Simulation summary

At the SCAN level, zinc-blende AlAs (F-43m) shows a Γ-point frequency of the computational cell's topmost phonon branch of 390.6 cm^-1.

At the HSE06 level, bismuth on the selenium site (next to 4 Zn) in Cd2Zn3Se3Te2 (Cm) (substituted fraction x = 1/9) (remark: doubtful: the step to a band edge, which was taken from another method's bands, may not hold here) shows a calculated occupied-unoccupied gap of 0.050 eV.

According to PBE, 4H-Ge(0001) surface (6.7-Å-thick slab passivated with hydrogen) has a distance between the slab's top and bottom atomic planes, not counting H of 4.044 Å and a d_min (non-H atoms only) of 2.470 Å.

According to SevenNet-0 (machine-learned potential), In2GaAs2Sb(010) surface (Imm2) (6.5 Å thick) has a surface formation energy of 0.46 J/m².

At the PBEsol level, In3P2As(100) surface (Imm2) (8.4 Å thick) shows a surface formation energy of 0.62 J/m².

At the vdW-DF-C09 level, MnCo3(111) surface (Pm-3m) (5.9 Å thick) (remark: doubtful) shows a workfunction of 5.03 eV.

At the PBEsol level, Fe2O3(0001) surface (R-3c) (4.4 Å thick) (remark: doubtful) shows a magnetic moment of 0.27 Bohr magnetons per atom.

According to r²SCAN, Al4BP5 (Cm) (remark: doubtful) has a CBM effective mass of 0.41 m₀.

At the PBEsol level, a 2D sheet of HfZrS4 (P2/m) (number of layers: 1) shows an ionization potential (IP) of 6.36 eV.

At the PET-OMAD-S (machine-learned potential) level, Mg3ZnS4 (R-3m) shows a formation energy of -1.25 eV atom⁻¹.

At the optB88-vdW level, the (10-10) surface of wurtzite GaN (P63mc) (8.4 Å film) shows a calculated minimum direct energy gap of 1.583 eV. Measurements on bulk GaN (wurtzite, P63mc) find a band gap of 3.42 eV (300 K).

At the PBEsol level, neutral carbon at an interstitial site in Ti3TaSi8 (Cm) (supercell of 24 atoms) shows a maximum host-atom displacement Δr_max of 0.259 Å.

At the LAK level, ZrGeTe(100) surface (P4/nmm) (7.8 Å thick) (remark: doubtful: it includes the strain energy of another functional's geometry) shows a surface formation energy of 1.01 J/m².

According to PBEsol, CaMg2Bi2(0001) surface (P-3m1) (22.8 Å thick) has a conduction band minimum below the vacuum level of 3.17 eV.

At the PBE+D3 level, Mg2Zn3O5 (R3m) shows a formation energy of -1.95 eV atom⁻¹.

At the SCAN level, Mg8ZnCdO10 (C2/m) (remark: doubtful: it includes the strain energy of another functional's geometry) shows a ΔH_mix relative to Mg4ZnO5 (Immm) and Mg4CdO5 (Immm) of 2.417 meV/atom.

At the rev-vdW-DF2 level, the (11-20) surface of Zn2SSe (R3m) (5.9 Å film) shows a calculated electronic band gap of 2.01 eV.

According to PBEsol, copper on the ruthenium site in marcasite-type RuSb2 (substituted fraction x = 1/8) (remark: doubtful: it includes the strain energy of another functional's geometry) has a ΔE_sub of 1.18 eV.

At the LDA level, ScIn3O6 (R3) shows a calculated largest E_g near the Fermi energy of 2.082 eV and a calculated occupied-unoccupied gap of 2.082 eV.

According to SevenNet-0 (machine-learned potential), boron on the nitrogen site (site 2 of 3) in Hf3CN2 (P2/m) (substituted fraction x = 1/8) has a ΔE_sub of 2.38 eV.

At the r²SCAN level, Al substituting for Ge (next to 4 Ge) in Ge3Si (R3m) (1 in 21) (remark: doubtful) shows a ΔE_sub of 0.42 eV.

At the PBEsol level, V3WC4 (Pm-3m) shows a lattice constant a of 4.190 Å.

According to PBEsol, Cu3Au-type Cu3Pt has an electronic density of states near the Fermi level (within about 0.2 eV) of 0.448 states/eV per atom and a Fermi-surface average of v_F of 5.893 10⁵ m/s.

According to PBEsol, Hf2Ni2SiGe (P-4m2) has a volume per atom of 16.0 Å³/atom.